Calculated properties

We ran r2SCAN+rVV10 on one Rh atom on free-standing monolayer 1H-MoS2 with a 21.8° tilt boundary of pentagons and heptagons, with Mo-Mo bonds (remark: not checked against measurements; leaving the opening costs more) and found that its permeation barrier across the sheet, referenced to the landing site is 1.48 eV. We ran HSE06+rVV10 on r2SCAN+rVV10 geometries on one Nb atom on free-standing monolayer h-BN with a four-atom hole (one N and its three neighbours) whose 6 rim atoms each carry one H (remark: not checked against measurements; a trap on the path costs more to leave; assumes that the spin changes freely) and found that its permeation barrier across the sheet, referenced to the landing site is 0.94 eV. When Ga adatom on free-standing graphene with a hexavacancy (one six-membered ring missing) whose 6 rim atoms are replaced by N is calculated with HSE06+rVV10 on r2SCAN+rVV10 geometries (remark: not checked against measurements; leaving the opening costs more), the permeation barrier across the sheet, referenced to the landing site is 0.03 eV. We ran r2SCAN+rVV10 on Na adatom on a free-standing 1T-HfS2 monolayer containing a single top-layer S vacancy (remark: not checked against measurements) and found that its E_a for penetration of the sheet from above, from the landing site is 3.53 eV and its energy barrier for penetration through the sheet from below, measured from the landing site is 3.50 eV. We ran HSE06+rVV10 on r2SCAN+rVV10 geometries on one Ta adatom on free-standing monolayer 1T-PtSe2 with one Pt vacancy (remark: not checked against measurements; may not be converged; the atom pulls one of the sheet's from its place; from below, a trap on the path costs more to leave) and found that its E_a for penetration of the sheet from above, from the landing site is 3.84 eV and its energy barrier for penetration through the sheet from below, measured from the landing site is 1.01 eV. When one W atom adsorbed on 4% biaxially tensile-strained free-standing monolayer h-BN with a single B vacancy is calculated with RPBE on r2SCAN+rVV10 geometries (remark: not checked against measurements; assumes that the spin changes freely; leaving the opening costs more), the permeation barrier across the sheet, referenced to the landing site is 0.79 eV. When an Cd adatom on substrate-free graphene with a 5/7-ring tilt grain boundary of misorientation 21.8° is calculated with rev-vdW-DF2 on r2SCAN+rVV10 geometries (remark: not checked against measurements), the permeation barrier across the sheet, referenced to the landing site is 9.60 eV. We ran HSE06+rVV10 on r2SCAN+rVV10 geometries on one Mn atom on free-standing monolayer 1H-MoTe2 with two Te vacancies, one in each face and as close as they can be (remark: not checked against measurements; a trap on the path costs more to leave; assumes that the spin changes freely; leaving the opening costs more) and found that its permeation barrier across the sheet, referenced to the landing site is 0.88 eV. When Sb adatom on a free-standing 1T-PtSe2 monolayer containing a single top-layer Se vacancy is calculated with HSE06+rVV10 on r2SCAN+rVV10 geometries (remark: not checked against measurements; may not be converged), the E_a for penetration of the sheet from above, from the landing site is 3.50 eV and the energy barrier for penetration through the sheet from below, measured from the landing site is 1.30 eV. We ran rev-vdW-DF2 on r2SCAN+rVV10 geometries on one Ni atom on free-standing monolayer 1H-MoS2 with two S vacancies, one in each face and as close as they can be, at 6% biaxial tension (remark: not checked against measurements; the saddle is unconfirmed; a lower path may be missing; leaving the opening costs more; this method shows no barrier at that structure) and found that its permeation barrier across the sheet, referenced to the landing site is -0.03 eV. We ran r2SCAN+rVV10 on Y single atom on defective free-standing graphene with one C vacancy (remark: not checked against measurements) and found that its permeation barrier across the sheet, referenced to the landing site is 5.36 eV. We ran r2SCAN+rVV10 on a single P atom on a freestanding h-BN monolayer with one N vacancy (the relaxed defect's two sides differ, and one is called the upper) (remark: r2SCAN+rVV10 missed the one such barrier measured; only between two bound sites, not for getting free; leaving the opening costs more) and found that its barrier to pass through the sheet from where it lands (from above) is 2.30 eV and its barrier to pass through the sheet from where it lands (from below) is 2.30 eV.